Calculated properties

Compound	Case	Functional	Remark	Result
the reaction SiBr2I* → SiBr2* + I* on Si-terminated C54-TiSi2(111)	-	harmonic transition-state theory on rev-vdW-DF2	this method missed its lab check on barriers	200 °C forward rate constant, log10(k/s⁻¹) 11.5; 300 °C forward rate constant, log10(k/s⁻¹) 11.7; 400 °C forward rate constant, log10(k/s⁻¹) 11.8; log10 of the reverse rate coefficient in s⁻¹ per surface site at 300 °C, for unit coverages of the reacting species 9.9
Ta(CH3)3Cl2* + Al* → Ta(CH3)3Cl* + AlCl* on Al-terminated Al3Ta(110)	-	harmonic transition-state theory on optB88-vdW//rev-vdW-DF2	the same calculation in rev-vdW-DF2 missed its lab check on barriers; an adsorbed state has a lower form, perhaps behind a barrier; the path may rise further; only an estimate, as no saddle converged	lg(kf/s⁻¹) at 200 °C, site-normalised, unit coverages 9.9; lg(kf/s⁻¹) at 300 °C, site-normalised, unit coverages 10.1; lg(kf/s⁻¹) at 400 °C, site-normalised, unit coverages 10.2
reaction Ti(HN(CH3)2)N* → TiN* + HN(CH3)2* on N/Ti-terminated TiN(100)	-	harmonic transition-state theory on RPBE//rev-vdW-DF2	-	200 °C forward rate constant, log10(k/s⁻¹) 0.5; 300 °C forward rate constant, log10(k/s⁻¹) 2.5; 400 °C forward rate constant, log10(k/s⁻¹) 3.9; log10 of the reverse rate coefficient in s⁻¹ per surface site at 300 °C, for unit coverages of the reacting species 8.7
reaction Ru(acac)2* → Ru(CH3C(O)CC(CH3)O)(acac)* + H* on Al-terminated RuAl(100)	acac: acetylacetonate	harmonic transition-state theory on rev-vdW-DF2	this method missed its lab check on barriers; the barrier may be too low, as DFT didn't follow the whole path	200 °C forward rate constant, log10(k/s⁻¹) -6.0; 300 °C forward rate constant, log10(k/s⁻¹) -2.6; 400 °C forward rate constant, log10(k/s⁻¹) -0.2; log10 of the reverse rate coefficient in s⁻¹ per surface site at 300 °C, for unit coverages of the reacting species -4.3
decomposition of adsorbed CNH to adsorbed CN and adsorbed H on the nitrogen-terminated (10-11) face of ε-TaN	-	harmonic transition-state theory on rev-vdW-DF2	this method missed its lab check on barriers; a much lower path may exist	200 °C forward rate constant, log10(k/s⁻¹) 2.7; 300 °C forward rate constant, log10(k/s⁻¹) 4.7; 400 °C forward rate constant, log10(k/s⁻¹) 6.1; log10 of the reverse rate coefficient in s⁻¹ per surface site at 300 °C, for unit coverages of the reacting species -2.5
the reaction HCHO* → CH2* + O* on Si-terminated IrSi(011) (axes b < a < c)	-	harmonic transition-state theory on optB88-vdW//rev-vdW-DF2	the same calculation in rev-vdW-DF2 missed its lab check on barriers	200 °C forward rate constant, log10(k/s⁻¹) 1.7; 300 °C forward rate constant, log10(k/s⁻¹) 3.8; 400 °C forward rate constant, log10(k/s⁻¹) 5.2; log10 of the reverse rate coefficient in s⁻¹ per surface site at 300 °C, for unit coverages of the reacting species 6.9; log10 of the reactive sticking probability at 300 °C 0.0
(CH3)3CNH2* dissociation to CH3C(CH3)CH3* + NH2* on β-Mo2N(001) (Mo/N termination)	-	harmonic transition-state theory on RPBE//rev-vdW-DF2	-	200 °C forward rate constant, log10(k/s⁻¹) -0.7; 300 °C forward rate constant, log10(k/s⁻¹) 1.7; 400 °C forward rate constant, log10(k/s⁻¹) 3.4; log10 of the reverse rate coefficient in s⁻¹ per surface site at 300 °C, for unit coverages of the reacting species 1.4; log10 of the reactive sticking probability at 300 °C -12.1
NH2* → NH* + H* on Cu(111)	-	harmonic transition-state theory on RPBE//rev-vdW-DF2	-	200 °C forward rate constant, log10(k/s⁻¹) -1.9; 300 °C forward rate constant, log10(k/s⁻¹) 0.7; 400 °C forward rate constant, log10(k/s⁻¹) 2.6; log10 of the reverse rate coefficient in s⁻¹ per surface site at 300 °C, for unit coverages of the reacting species 4.5
the reaction SiH3OC(CH3)(CHC(CH3)(O))* → SiH2OC(CH3)(CHC(CH3)(O))* + H* on Rh(111)	-	harmonic transition-state theory on optB88-vdW//rev-vdW-DF2	the same calculation in rev-vdW-DF2 missed its lab check on barriers; a lower, chelated state may have been missed; the path may rise further; the barrier may be far too high, as the path may not begin at the reactant's lowest pose; it probably has a faster way to split; only an estimate, as no saddle converged; a reactant or product has no intact minimum; further bonds break past the saddle	200 °C forward rate constant, log10(k/s⁻¹) 3.9; 300 °C forward rate constant, log10(k/s⁻¹) 5.7; 400 °C forward rate constant, log10(k/s⁻¹) 6.9
elementary step Al(CH3)2ClI* → Al(CH3)ClI* + CH3* on θ-CuAl2(001) with Al termination	-	harmonic transition-state theory on optB88-vdW//rev-vdW-DF2	the same calculation in rev-vdW-DF2 missed its lab check on barriers	200 °C forward rate constant, log10(k/s⁻¹) 9.3; 300 °C forward rate constant, log10(k/s⁻¹) 9.7; 400 °C forward rate constant, log10(k/s⁻¹) 10.0; log10 of the reverse rate coefficient in s⁻¹ per surface site at 300 °C, for unit coverages of the reacting species 7.1
surface reaction N2(ads) → 2 N(ads) on Si-terminated MoSi2(112) (tetragonal phase)	-	harmonic transition-state theory on r²SCAN+rVV10//rev-vdW-DF2	the same calculation in rev-vdW-DF2 missed its lab check on barriers; the surface itself rearranges	200 °C forward rate constant, log10(k/s⁻¹) -1.6; 300 °C forward rate constant, log10(k/s⁻¹) 0.2; 400 °C forward rate constant, log10(k/s⁻¹) 1.5; log10 of the reverse rate coefficient in s⁻¹ per surface site at 300 °C, for unit coverages of the reacting species -12.9; log10 of the reactive sticking probability at 300 °C -11.9
reaction Ru(hfac)2* + O* → Ru(CF3C(O)CC(CF3)O)(hfac)* + OH* on Ru(0001)	hfac: hexafluoroacetylacetonate	harmonic transition-state theory on rev-vdW-DF2	this method missed its lab check on barriers	lg(kf/s⁻¹) at 200 °C, site-normalised, unit coverages -7.1; lg(kf/s⁻¹) at 300 °C, site-normalised, unit coverages -3.5; lg(kf/s⁻¹) at 400 °C, site-normalised, unit coverages -1.0; log10 of the reverse rate coefficient in s⁻¹ per surface site at 300 °C, for unit coverages of the reacting species 2.8
reaction Ni(CO)3* → Ni(CO)2* + CO* on Al/Ni-terminated NiAl(110) precovered with 5.3 Al(CH3) per nm²	lateral cell area: 0.94 nm²	harmonic transition-state theory on rev-vdW-DF2	this method missed its lab check on clean surfaces' barriers; the barrier may be too low, as DFT didn't follow the whole path	200 °C forward rate constant, log10(k/s⁻¹) 9.9; 300 °C forward rate constant, log10(k/s⁻¹) 10.5; 400 °C forward rate constant, log10(k/s⁻¹) 10.9; log10 of the reverse rate coefficient in s⁻¹ per surface site at 300 °C, for unit coverages of the reacting species 3.1
*AlHF2 → *AlF2 + *H on the Al/Rh-terminated RhAl(110) facet	-	harmonic transition-state theory on rev-vdW-DF2	this method missed its lab check on barriers	200 °C forward rate constant, log10(k/s⁻¹) 13.0; 300 °C forward rate constant, log10(k/s⁻¹) 13.1; 400 °C forward rate constant, log10(k/s⁻¹) 13.1; log10 of the reverse rate coefficient in s⁻¹ per surface site at 300 °C, for unit coverages of the reacting species 12.7; log10 of the reactive sticking probability at 300 °C 0.0
reaction MoHCp2* → MoCp2* + H* on Mo(110)	-	harmonic transition-state theory on RPBE//rev-vdW-DF2	-	200 °C forward rate constant, log10(k/s⁻¹) 11.9; 300 °C forward rate constant, log10(k/s⁻¹) 12.1; 400 °C forward rate constant, log10(k/s⁻¹) 12.2; log10 of the reverse rate coefficient in s⁻¹ per surface site at 300 °C, for unit coverages of the reacting species 11.0
decomposition of adsorbed COH to adsorbed OH and adsorbed atomic carbon on the Ni(111) surface	-	harmonic transition-state theory on optB88-vdW//rev-vdW-DF2	the same calculation in rev-vdW-DF2 missed its lab check on barriers	200 °C forward rate constant, log10(k/s⁻¹) -5.7; 300 °C forward rate constant, log10(k/s⁻¹) -2.5; 400 °C forward rate constant, log10(k/s⁻¹) -0.3; log10 of the reverse rate coefficient in s⁻¹ per surface site at 300 °C, for unit coverages of the reacting species 1.3